Ta<sub>4</sub>CrC<sub>4</sub> [I4/m, no. 87] / PBEsol+DMFT / largest paramagnetic-state d-shell local moment at long times: 0.634 μB / largest instantaneous d-electron local moment: 2.090 μB / mass enhancement m*/m: 1.405
Co<sub>2</sub>PtTe<sub>4</sub> [Fd-3m, no. 227] / PBEsol+DMFT / largest paramagnetic-state d-shell local moment at long times: 0.073 μB / largest instantaneous d-electron local moment: 1.335 μB
Pt<sub>7</sub>Pd<sub>2</sub>(0001) [P-31m, no. 162], 6.8-Å-thick slab / PBEsol+DMFT / largest paramagnetic-state d-shell local moment at long times: 0.165 μB / largest instantaneous d-electron local moment: 0.779 μB / mass enhancement m*/m: 1.067
Mg3RhGa2 [Immm], (001) surface, 7.7 Å film / PBEsol+DMFT / largest paramagnetic-state d-shell local moment at long times: 0.071 μB / largest instantaneous d-electron local moment: 1.063 μB / mass enhancement m*/m: 1.041
Sr2MnRh4Sb3 [P-4m2] / PBEsol+DMFT (remark: not the ground state) / largest paramagnetic-state d-shell local moment at long times: 3.851 μB / largest instantaneous d-electron local moment: 3.946 μB
Mg<sub>3</sub>V<sub>2</sub>O<sub>8</sub> [Cmce, no. 64], Br<sub>O</sub> center (site 1 of 3), 1 of 16 replaced / PBEsol+DMFT / largest paramagnetic-state d-shell local moment at long times: 0.994 μB / largest instantaneous d-electron local moment: 1.612 μB
Ir<sub>3</sub>Si [I4/mcm, no. 140], silicon-site vanadium, 1 of 8 replaced / PBEsol+DMFT / largest paramagnetic-state d-shell local moment at long times: 0.000 μB / largest instantaneous d-electron local moment: 1.738 μB
MgMoF<sub>5</sub> [C2/c, no. 15] / PBEsol+DMFT (remark: not the ground state) / largest paramagnetic-state d-shell local moment at long times: 2.871 μB / largest instantaneous d-electron local moment: 2.966 μB
MnPd<sub>2</sub>Ga [P4/mmm, no. 123], V<sub>Mn</sub>[0] center, 32-atom host supercell / PBEsol+DMFT / largest paramagnetic-state d-shell local moment at long times: 3.939 μB / largest instantaneous d-electron local moment: 4.026 μB
Rb<sub>2</sub>MgMnF<sub>6</sub> [Fm-3m, no. 225], Ca<sub>Mg</sub> center, 1 of 4 replaced / PBEsol+DMFT / largest paramagnetic-state d-shell local moment at long times: 4.922 μB / largest instantaneous d-electron local moment: 4.930 μB
TaFe4In [F-43m] / PBEsol+DMFT / largest paramagnetic-state d-shell local moment at long times: 0.972 μB / largest instantaneous d-electron local moment: 1.993 μB
Fe<sub>3</sub>Pd<sub>2</sub>Pt<sub>2</sub>Ni<sub>2</sub> [Cm, no. 8] / PBEsol+DMFT / largest paramagnetic-state d-shell local moment at long times: 2.807 μB / largest instantaneous d-electron local moment: 2.959 μB
NbMoAl<sub>6</sub>(0 1 0) [C2/m, no. 12], 3.9-Å-thick slab / PBEsol+DMFT / largest paramagnetic-state d-shell local moment at long times: 0.285 μB / largest instantaneous d-electron local moment: 1.776 μB / mass enhancement m*/m: 1.102
TiS<sub>3</sub> [P2<sub>1</sub>/m, no. 11] / PBEsol+DMFT / largest paramagnetic-state d-shell local moment at long times: 0.000 μB / largest instantaneous d-electron local moment: 1.454 μB
InNiF<sub>6</sub> [R-3, no. 148] / PBEsol+DMFT / largest paramagnetic-state d-shell local moment at long times: 2.812 μB / largest instantaneous d-electron local moment: 2.841 μB
CaLaCo<sub>4</sub>As<sub>4</sub>(1 0 1) [P4/mmm, no. 123], 7.4-Å-thick slab / PBEsol+DMFT / largest paramagnetic-state d-shell local moment at long times: 0.304 μB / largest instantaneous d-electron local moment: 1.415 μB / mass enhancement m*/m: 1.379
Rh<sub>2</sub>NiGe [Fm-3m, no. 225], Ge<sub>Rh</sub>[0] center, 32-atom host supercell / PBEsol+DMFT / largest paramagnetic-state d-shell local moment at long times: 0.469 μB / largest instantaneous d-electron local moment: 1.193 μB
AgMnSe2 [P-3m1] / PBEsol+DMFT / largest paramagnetic-state d-shell local moment at long times: 4.044 μB / largest instantaneous d-electron local moment: 4.153 μB
HfZr5VSb2 [Amm2] / PBEsol+DMFT / largest paramagnetic-state d-shell local moment at long times: 0.242 μB / largest instantaneous d-electron local moment: 1.902 μB / mass enhancement m*/m: 1.055
Mn<sub>23</sub>C<sub>6</sub> [Fm-3m, no. 225], Li<sub>Mn</sub> center (3-fold site), 1 of 23 replaced / PBEsol+DMFT / largest paramagnetic-state d-shell local moment at long times: 0.945 μB / largest instantaneous d-electron local moment: 2.255 μB
CoIn<sub>5</sub> [I4/mcm, no. 140] / PBEsol+DMFT / largest paramagnetic-state d-shell local moment at long times: 0.237 μB / largest instantaneous d-electron local moment: 1.439 μB / mass enhancement m*/m: 1.230
WMo<sub>2</sub>Ru<sub>3</sub> [P-6m2, no. 187], Mo<sub>W</sub>[0] center, 54-atom host supercell / PBEsol+DMFT / largest paramagnetic-state d-shell local moment at long times: 0.102 μB / largest instantaneous d-electron local moment: 1.774 μB
Mn<sub>3</sub>GeC [I4/mcm, no. 140] / PBEsol+DMFT / largest paramagnetic-state d-shell local moment at long times: 1.025 μB / largest instantaneous d-electron local moment: 2.223 μB / mass enhancement m*/m: 2.586
Mg<sub>14</sub>MnBi [P-6m2, no. 187] / PBEsol+DMFT / largest paramagnetic-state d-shell local moment at long times: 3.445 μB / largest instantaneous d-electron local moment: 3.553 μB